DFT results

Formula & Symmetry & System & Functional & Result \\
\hline
LaMn6Sn2Ge4 & P6/mmm & - & DFT-r2SCAN & G 48 GPa; modulus of elasticity in tension 118 GPa \\
HfTeO₅ & C2/c & - & DFT-r2SCAN & G 114 GPa; modulus of elasticity in tension 290 GPa \\
RbGe₃As₃ & Pnma & - & the study of doping limits (r2SCAN, against HSE06's band edges) & n-type dopability limit below the conduction-band minimum (CBM) 0.55 eV; p-type doping limit relative to the valence band maximum 0.46 eV \\
barium strontium oxide (Ba₅SrO₆) & C2/m & (1 3 1) surface plane & DFT-PBEsol & ionization energy 3.1 eV \\